* amorphous InGaZnO4 quenched at 3 K/ps, Ga atom (with a share of the trapped electrons; neighbours O at 1.90, 1.91 and 1.93 Å; nearest metal Zn at 2.38 Å; 2.76 Å from the defect) at interstitial H (charge -1; as a hydroxyl; nearest metals Zn at 2.5 Å, Ga at 2.7 Å, Ga at 2.8 Å, Zn at 2.8 Å and In at 2.9 Å): r2SCAN meta-GGA (remark: a learned potential made the glass; metals trap two of the electrons, and in HSE06 such forms are almost never as stable as charge +1) additional s electron count in the atom's sphere compared with its defect-free value 0.11